| Compound | Symmetry | Case | measured | Method | Result |
|---|---|---|---|---|---|
| BaSiF6 | Fm-3m | (110) surface, 9.0 Å film | - | r²SCAN | valence band maximum below the vacuum level 7.57 eV |
| tantalum tungsten nitride Ta₂WN₃ | P3 | Hf_W, 1/6 substitution | - | r²SCAN | density of electronic states g(E) within roughly 0.4 eV on either side of the Fermi level 0.309 states/eV per atom |
| Pt3In2 | P63/mmc | Hg substituting for In (site 2 of 3), 1 in 16 | - | MACE-MPA-0 (machine-learned potential) | substitutional energy 1.06 eV |
| PbO2 | Pnma | (100) surface, 16.3 Å film | - | r²SCAN | E_surf 0.64 J/m2 |
| HgSnBi2 | R-3m | (11-20) surface, 8.8 Å film | - | r²SCAN | E_surf 0.35 J/m2 |
| melilite-type MgBa₂Ge₂O₇ | - | Cl_O (next to 1 Ge), 1/14 substitution | - | TASK | total spin magnetic moment of the cell 1 μ_B; highest spin moment of any atom 0.343 μ_B |
| MnCo2Al4 | R-3m | Fe substituting for Mn, 1 in 6 | - | r²SCAN+rVV10 | density of electronic states g(E) within roughly 0.4 eV on either side of the Fermi level 0.413 states/eV per atom; spin polarization ratio near the Fermi energy 5.00 %; total spin magnetic moment of the cell 0.129 μ_B; highest spin moment of any atom 3.249 μ_B |
| Ti-Ag-In compound Ti₁₂AgIn₃ | P4/mmm | neutral Ag_In (site 2 of 2), 32-atom host supercell, chemical potentials taken from the elemental phases | - | PET-OMAD-S (machine-learned potential) | E_f 0.96 eV |
| CoSi (cobalt monosilicide) | Pnma | (100) surface plane, d_slab = 10.6 Å | CoSi (P213): work function = 4.87 eV (polycrystal) | r²SCAN+rVV10 | work function Φ 5.03 eV |
| nickel palladium tin antimonide Ni₆Pd₂Sn₃Sb | Pmm2 | - | - | HSE | atomic volume 16.0 Å³ per atom |
| Ca3IrAl3Si2 | P-62m | (10-10) surface, 17.8 Å film | - | rev-vdW-DF2 | density of electronic states g(E) within roughly 0.2 eV on either side of the Fermi level 0.615 states/eV per atom |
| Cr4ZnC2P | P-6m2 | - | - | MACE-MPA-0 (machine-learned potential) | bulk modulus 171 GPa |